First-principles data

At the r²SCAN level, the 197Au Mössbauer spectrum of PtCu14Au [Amm2] shows a quadrupole splitting (Au) of -2.12 mm/s, a field gradient Vzz (Au) of -19.9 ×10²¹ V/m² and a field gradient's asymmetry (Au) of 0.20.
At the r²SCAN level, the Mössbauer hyperfine parameters of 193Ir in SrMgIr₂Ga₂ [P-3m1] shows a quadrupole splitting (Ir) of -0.20 mm/s, a field gradient Vzz (Ir) of -1.32 ×10²¹ V/m² and a field gradient's asymmetry (Ir) of 0.00.
At the r²SCAN level, the Mössbauer hyperfine parameters of 193Ir in Ca₂IrPd₃Ga₄ [P-4m2] shows a quadrupole splitting (Ir) of 2.23 mm/s, a field gradient Vzz (Ir) of 14.4 ×10²¹ V/m² and a field gradient's asymmetry (Ir) of 0.00.
At the r2SCAN+rVV10 level, the Mössbauer hyperfine parameters of 197Au in Cs₂AuNbS₄ [Fddd] shows a quadrupole splitting (Au) of -1.51 mm/s, a field gradient Vzz (Au) of -14.2 ×10²¹ V/m² and a field gradient's asymmetry (Au) of 0.17.
According to r²SCAN, the 193Ir Mössbauer spectrum of C15 ScIr2 [Fd-3m] has a quadrupole splitting (Ir) of -3.48 mm/s, a field gradient Vzz (Ir) of -22.6 ×10²¹ V/m² and a field gradient's asymmetry (Ir) of 0.00.
At the r²SCAN level, the Mössbauer hyperfine parameters of 193Ir in YTiIr [P4/nmm] shows a quadrupole splitting (Ir) of 0.69 mm/s, a field gradient Vzz (Ir) of 4.45 ×10²¹ V/m² and a field gradient's asymmetry (Ir) of 0.00.
At the r2SCAN+rVV10 level, the Mössbauer hyperfine parameters of 197Au in RbScAu₂Sb₂ [P-3m1] shows a quadrupole splitting (Au) of 3.29 mm/s, a field gradient Vzz (Au) of 31.0 ×10²¹ V/m² and a field gradient's asymmetry (Au) of 0.00.
At the r²SCAN level, the Mössbauer hyperfine parameters of 193Ir in YIrCu [Imma] shows a quadrupole splitting (Ir) of -5.24 mm/s, a field gradient Vzz (Ir) of -32.6 ×10²¹ V/m² and a field gradient's asymmetry (Ir) of 0.50.
At the r²SCAN level, the Mössbauer hyperfine parameters of 197Au in Sr₂AuZn [P2₁/m] shows a quadrupole splitting (Au) of 1.74 mm/s, a field gradient Vzz (Au) of 14.3 ×10²¹ V/m² and a field gradient's asymmetry (Au) of 0.98.
According to r2SCAN+rVV10, the Mössbauer hyperfine parameters of 197Au in AuSbI₄ [C2/c] has a quadrupole splitting (Au) of -4.04 mm/s, a field gradient Vzz (Au) of -38.1 ×10²¹ V/m² and a field gradient's asymmetry (Au) of 0.05.
According to r²SCAN, the Mössbauer hyperfine parameters of 197Au in Ca₄Pd₃Au [Pmm2] has a quadrupole splitting (Au) of 2.18 mm/s, a field gradient Vzz (Au) of 20.3 ×10²¹ V/m² and a field gradient's asymmetry (Au) of 0.28.
At the r²SCAN level, the Mössbauer hyperfine parameters of 193Ir in Hf₂Ni₅Ir [Pbam] shows a quadrupole splitting (Ir) of -2.36 mm/s, a field gradient Vzz (Ir) of -15.1 ×10²¹ V/m² and a field gradient's asymmetry (Ir) of 0.27.
At the r²SCAN level, the Mössbauer hyperfine parameters of 197Au in Au₂InBi [R-3m] shows a quadrupole splitting (Au) of 0.23 mm/s, a field gradient Vzz (Au) of 2.16 ×10²¹ V/m² and a field gradient's asymmetry (Au) of 0.00.
According to r²SCAN, the 193Ir Mössbauer spectrum of Ca2Ag2IrO6 [C2/m] has a quadrupole splitting (Ir) of -4.49 mm/s, a field gradient Vzz (Ir) of -28.9 ×10²¹ V/m² and a field gradient's asymmetry (Ir) of 0.21.
At the r2SCAN+rVV10 level, the Mössbauer hyperfine parameters of 197Au in C₇H₆AuCl₃N₂ [Cc] shows a quadrupole splitting (Au) of 0.83 mm/s, a field gradient Vzz (Au) of 7.60 ×10²¹ V/m² and a field gradient's asymmetry (Au) of 0.46.
According to r²SCAN, the Mössbauer hyperfine parameters of 197Au in Li₄Au₂CdAl [P-4m2] has a quadrupole splitting (Au) of 0.78 mm/s, a field gradient Vzz (Au) of 6.81 ×10²¹ V/m² and a field gradient's asymmetry (Au) of 0.70.
At the r²SCAN level, the Mössbauer hyperfine parameters of 197Au in Pd₉Au₂Bi [P4/mmm] shows a quadrupole splitting (Au) of 0.09 mm/s, a field gradient Vzz (Au) of 0.87 ×10²¹ V/m² and a field gradient's asymmetry (Au) of 0.00.
According to r²SCAN, the Mössbauer hyperfine parameters of 193Ir in La₂IrZn [Amm2] has a quadrupole splitting (Ir) of 4.10 mm/s, a field gradient Vzz (Ir) of 23.7 ×10²¹ V/m² and a field gradient's asymmetry (Ir) of 0.87.
At the r²SCAN level, the Mössbauer hyperfine parameters of 193Ir in LaNiIrGe₂ [P4/nmm] shows a quadrupole splitting (Ir) of 0.96 mm/s, a field gradient Vzz (Ir) of 6.21 ×10²¹ V/m² and a field gradient's asymmetry (Ir) of 0.00.
At the r²SCAN level, the Mössbauer hyperfine parameters of 193Ir in KIrF₆ [R-3] shows a quadrupole splitting (Ir) of 7.21 mm/s, a field gradient Vzz (Ir) of 46.4 ×10²¹ V/m² and a field gradient's asymmetry (Ir) of 0.21.
According to r2SCAN+rVV10, the Mössbauer hyperfine parameters of 197Au in C₁₂H₉AuCl₃N₃ [P-1] has a quadrupole splitting (Au) of -1.86 mm/s, a field gradient Vzz (Au) of -17.6 ×10²¹ V/m² and a field gradient's asymmetry (Au) of 0.05.
According to r²SCAN, the Mössbauer hyperfine parameters of 197Au in Ti₃AuC [Cmcm] has a quadrupole splitting (Au) of 2.86 mm/s, a field gradient Vzz (Au) of 26.0 ×10²¹ V/m² and a field gradient's asymmetry (Au) of 0.46.
According to r2SCAN+rVV10, the Mössbauer hyperfine parameters of 197Au in TlCeAuSe₃ [Cmcm] has a quadrupole splitting (Au) of -1.22 mm/s, a field gradient Vzz (Au) of -11.4 ×10²¹ V/m² and a field gradient's asymmetry (Au) of 0.16.
At the r²SCAN level, the Mössbauer hyperfine parameters of 197Au in AuZn₂ [Cmcm] shows a quadrupole splitting (Au) of -0.66 mm/s, a field gradient Vzz (Au) of -6.19 ×10²¹ V/m² and a field gradient's asymmetry (Au) of 0.21.